[r²SCAN] InCu2Ho2 (space group #127), (110) slab, half a layer of Ho termination above 2 In: vacuum work function = 3.91 eV
[r²SCAN] Hf2Pt2InSb (space group I-42d), (112) surface, ending in 2 Hf over 2 Pt: vacuum work function = 3.50 eV